Compound	Space group	Case	Functional	Remark	Result
1T'-TaTe2	C2/m	at 4.5 GPa	LDA	-	electronic DOS in a window of about ±0.2 eV centered on the Fermi energy 0.366 states/eV per atom
IrMn3Ti2Hf2	#47	(100) biaxial strain, ε_∥ = +1.6%, ε_⊥ = 0	r²SCAN	doubtful	total magnetic moment per atom 0.19 μB/atom
AuSmGe	#36	biaxial ε_∥ = -3%, (0001) plane	SevenNet-0 (machine-learned potential)	-	strain energy per atom 11.23 meV per atom; average in-plane stress (tensile positive) -2.649 GPa
AgNiCo8	#156	-	GGA-PBEsol	-	lattice parameter along the a axis 2.509 Å; length of lattice vector c 20.27 Å; theoretical density 9.584 g/cc; mean nearest-neighbour distance 2.419 Å; smallest first-neighbour distance of nickel 2.451 Å; d_max from Ni to its first coordination shell 2.509 Å